DFT results

gallium mononitride (GaN), F_N-In_Ga pair, charge +1, spin 1/2, about Cs symmetry, nucleus: Ga with 3 N at 1.90 to 1.91 Å and 1 F at 2.10 Å, 3.33 Å from the atom with the most spin, mean of 2 alike; r²SCAN on HSE06 geometries (remark: this charge is never the stable one); quadrupole coupling eQVzz/h of ⁶⁹Ga 75.9 MHz; net spin on the atom (in its Voronoi cell) 0.041 electrons